Calculated properties

Compound  Case  Functional  Si-Ge distance at the transition state (a bond that the reaction forms) [Å]  H-Ge distance at the transition state (a bond that the reaction forms) [Å]  Si-H distance at the transition state (a bond that the reaction breaks) [Å]  Lower bound on the transition state's imaginary frequency [cm-1]
bare Ge(001)-2×1 surface  reaction Si3H8(g) → Si3H7* + H* (dissociative adsorption) at neighbouring atoms of two dimers in one row (bare Ge and bare Ge), A = 2.56 nm² per surface cell  r²SCAN+rVV10  2.80  1.94  1.67  155